Relaxed structures from a DFT study of vanadium on In's site in free-standing monolayer InSe

They can include metastable forms and reference structures, such as a clean host or a free molecule. Learned potentials proposed many of the starting structures, and made any amorphous part.

A slab (In71Se72V, net moment 2 μB), relaxed in rev-vdW-DF2:
144
Lattice="24.2958 0 0 -12.1479 21.0408 0 0 0 21" pbc="T T F"
Se 4.057 2.342 7.797
Se 8.098 2.336 7.818
Se 12.148 2.338 7.817
Se 16.197 2.337 7.819
Se 20.238 2.342 7.794
Se -2.021 5.847 7.801
Se 2.022 5.848 7.799
Se 6.073 5.845 7.818
Se 10.123 5.844 7.818
Se 14.173 5.844 7.818
Se 18.223 5.845 7.818
Se -4.05 9.348 7.819
Se 4.05 9.348 7.819
Se 0 9.35 7.815
Se 8.099 9.351 7.816
Se 12.148 9.352 7.818
Se 16.197 9.352 7.816
Se -6.077 12.859 7.82
Se -2.026 12.858 7.813
Se 2.025 12.858 7.812
Se 6.077 12.859 7.819
Se 10.122 12.859 7.819
Se 14.174 12.859 7.818
Se -8.095 16.366 7.802
Se -4.051 16.366 7.816
Se 0 16.366 7.813
Se 4.05 16.366 7.815
Se 8.094 16.366 7.799
Se 12.148 16.356 7.795
Se -6.072 19.868 7.8
Se -2.027 19.874 7.82
Se 2.027 19.874 7.819
Se 6.073 19.867 7.8
Se -0.001 2.24 7.894
Se -10.207 19.921 7.893
Se 10.209 19.921 7.897
In 12.148 0.001 9.107
In -2.012 3.497 9.065
In 2.01 3.499 9.065
In 6.069 3.504 9.102
In 10.123 3.505 9.106
In 14.172 3.506 9.106
In 18.227 3.504 9.102
In -4.042 7.007 9.105
In 0.001 7.009 9.099
In 4.042 7.007 9.104
In 8.097 7.014 9.106
In 12.148 7.014 9.106
In 16.198 7.014 9.106
In -6.074 10.52 9.106
In -2.024 10.52 9.102
In 2.024 10.52 9.102
In 6.075 10.52 9.106
In 10.122 10.521 9.106
In 14.174 10.521 9.106
In -8.101 14.036 9.105
In -4.049 14.028 9.103
In 0 14.027 9.1
In 4.049 14.027 9.103
In 8.101 14.037 9.105
In 12.148 14.033 9.102
In -6.078 17.537 9.1
In -2.025 17.534 9.103
In 2.025 17.534 9.103
In 6.078 17.536 9.099
In 10.123 17.549 9.066
In -10.125 17.55 9.066
In -8.112 21.033 9.066
In -4.059 21.038 9.105
In 4.059 21.038 9.105
In 8.113 21.034 9.065
In 0.003 0 9.49
In 4.053 0.031 11.871
In 12.149 0 11.914
In 20.243 0.032 11.87
In 2.052 3.494 11.87
In 6.078 3.509 11.909
In 10.124 3.505 11.912
In 14.172 3.505 11.912
In 18.219 3.508 11.909
In 22.241 3.493 11.87
In -4.039 7.002 11.913
In 0.001 6.999 11.907
In 4.04 7.002 11.913
In 8.098 7.015 11.912
In 12.148 7.014 11.912
In 16.198 7.015 11.912
In -6.074 10.52 11.913
In -2.023 10.518 11.909
In 2.023 10.518 11.908
In 6.074 10.52 11.913
In 10.122 10.52 11.912
In 14.174 10.521 11.912
In -8.104 14.041 11.914
In -4.051 14.03 11.909
In 0 14.027 11.907
In 4.05 14.03 11.909
In 8.104 14.042 11.913
In 12.148 14.023 11.909
In -6.087 17.542 11.908
In -2.028 17.534 11.91
In 2.027 17.534 11.909
In 6.087 17.541 11.907
In 10.148 17.514 11.87
In 14.146 17.516 11.87
In -4.064 21.038 11.914
In 4.065 21.038 11.914
V 0.001 0 12.286
Se -0.001 2.259 13.14
Se -10.191 19.911 13.141
Se 10.192 19.911 13.138
Se 4.053 2.341 13.203
Se 8.098 2.337 13.201
Se 12.148 2.337 13.204
Se 16.198 2.337 13.2
Se 20.242 2.341 13.206
Se -2.015 5.816 13.199
Se 2.016 5.816 13.2
Se 6.073 5.845 13.201
Se 10.123 5.844 13.201
Se 14.174 5.844 13.201
Se 18.224 5.844 13.2
Se -4.046 9.345 13.198
Se 0 9.34 13.195
Se 4.046 9.345 13.197
Se 8.098 9.352 13.204
Se 12.148 9.353 13.201
Se 16.198 9.352 13.203
Se -6.078 12.864 13.198
Se -2.025 12.858 13.197
Se 2.025 12.858 13.197
Se 6.078 12.864 13.198
Se 10.123 12.86 13.2
Se 14.173 12.86 13.201
Se -8.119 16.388 13.199
Se -4.059 16.37 13.196
Se 0 16.365 13.198
Se 4.058 16.37 13.195
Se 8.118 16.387 13.201
Se 12.147 16.36 13.205
Se -6.103 19.879 13.201
Se -2.031 19.873 13.198
Se 2.033 19.872 13.198
Se 6.104 19.878 13.2

A slab (In71Se72V, charge -1, net moment 3 μB), relaxed in rev-vdW-DF2:
144
Lattice="24.2958 0 0 -12.1479 21.0408 0 0 0 21" pbc="T T F"
Se 4.055 2.341 7.725
Se -2.02 5.845 7.739
Se 2.021 5.843 7.742
Se -8.096 16.369 7.739
Se -6.077 19.87 7.742
Se -0.002 2.236 7.835
Se 8.098 2.336 7.756
Se 12.149 2.338 7.755
Se 16.199 2.338 7.755
Se 20.244 2.331 7.753
Se 6.072 5.845 7.756
Se 10.124 5.845 7.755
Se 14.175 5.845 7.757
Se 18.226 5.842 7.761
Se -4.049 9.349 7.763
Se 4.049 9.349 7.759
Se 0.001 9.352 7.758
Se 8.099 9.353 7.755
Se 12.15 9.353 7.757
Se 16.199 9.353 7.758
Se -6.076 12.86 7.763
Se -2.024 12.859 7.757
Se 2.026 12.859 7.759
Se 6.076 12.861 7.757
Se 10.124 12.86 7.755
Se 14.173 12.863 7.761
Se -4.049 16.366 7.758
Se 0.002 16.366 7.759
Se 4.052 16.367 7.758
Se 8.101 16.372 7.757
Se 12.141 16.366 7.753
Se -10.213 19.921 7.834
Se -2.026 19.873 7.759
Se 2.028 19.872 7.757
Se 6.081 19.871 7.757
Se 10.214 19.924 7.822
In 12.148 -0.001 9.045
In 16.208 -0.001 9.042
In -1.998 3.492 9.018
In 2.007 3.483 9.019
In 6.058 3.497 9.036
In 10.12 3.504 9.043
In 14.176 3.504 9.044
In 18.234 3.497 9.045
In -4.034 7.002 9.045
In 0.002 7.003 9.039
In 4.037 7.002 9.044
In 8.094 7.012 9.043
In 12.148 7.014 9.044
In 16.203 7.013 9.046
In -6.072 10.522 9.049
In -2.022 10.519 9.047
In 2.025 10.519 9.046
In 6.073 10.521 9.044
In 10.123 10.524 9.043
In 14.175 10.526 9.046
In -8.101 14.046 9.045
In -4.049 14.03 9.047
In 0 14.027 9.047
In 4.052 14.029 9.046
In 8.103 14.037 9.042
In 12.145 14.042 9.044
In -6.082 17.541 9.039
In -2.026 17.535 9.046
In 2.028 17.535 9.046
In 6.08 17.538 9.047
In -10.123 17.564 9.018
In 10.127 17.58 9.029
In -8.128 21.038 9.019
In -4.065 21.036 9.044
In 8.14 21.021 9.029
In 0.005 0.003 9.485
In 4.023 0.013 11.827
In 16.205 0 11.848
In 20.279 0.012 11.841
In 2.023 3.478 11.828
In 6.064 3.501 11.844
In 10.121 3.504 11.85
In 22.276 3.476 11.823
In 0.005 6.995 11.849
In 8.095 7.013 11.85
In 8.103 14.034 11.848
In -6.087 17.548 11.849
In 10.15 17.556 11.841
In 14.148 17.553 11.823
In 12.147 -0.001 11.852
In 14.174 3.505 11.85
In 18.228 3.504 11.851
In -4.031 6.996 11.854
In 4.035 7.002 11.853
In 12.148 7.014 11.851
In 16.203 7.015 11.853
In -6.072 10.522 11.856
In -2.021 10.518 11.854
In 2.025 10.517 11.853
In 6.072 10.521 11.852
In 10.123 10.523 11.85
In 14.177 10.525 11.853
In -4.05 14.032 11.854
In 0 14.027 11.854
In 4.053 14.03 11.853
In 12.148 14.034 11.85
In -8.105 14.052 11.854
In -2.028 17.536 11.853
In 2.029 17.535 11.853
In 6.088 17.542 11.854
In -4.066 21.035 11.853
V 11.985 20.946 12.27
Se 0.001 2.224 13.061
Se 4.051 2.339 13.142
Se 8.097 2.338 13.134
Se 12.149 2.338 13.14
Se 16.197 2.338 13.14
Se 20.244 2.344 13.146
Se -2.012 5.817 13.141
Se 2.02 5.83 13.142
Se 6.073 5.844 13.134
Se 10.123 5.845 13.138
Se 14.174 5.845 13.138
Se 18.225 5.844 13.14
Se -4.046 9.343 13.138
Se 0.001 9.343 13.137
Se 4.05 9.349 13.14
Se 8.099 9.352 13.14
Se 12.149 9.353 13.138
Se 16.198 9.352 13.144
Se -6.079 12.865 13.138
Se -2.025 12.858 13.143
Se 2.026 12.858 13.141
Se 6.078 12.86 13.14
Se 10.123 12.858 13.14
Se 14.174 12.862 13.14
Se -8.116 16.39 13.141
Se -4.056 16.371 13.137
Se 0.001 16.367 13.141
Se 4.056 16.369 13.14
Se 8.114 16.367 13.133
Se 12.153 16.36 13.146
Se -10.222 19.929 13.061
Se -6.089 19.876 13.142
Se -2.027 19.874 13.14
Se 2.029 19.874 13.14
Se 6.083 19.884 13.133
Se 10.052 19.831 13.275
